Computed values

formula & space group & case & theory & closest S-Ti contact [Å] & closest S-Si contact [Å] & d(S–V_Si) with the vacancy at the nearest ideal Si site [Å] \\
\hline
TiSi (titanium silicide) & Pnma & S bound to the Si vacancy, S with 7 Ti and 2 Si neighbors & DFT-r2SCAN & 2.45 & 2.58 & 0.13 \\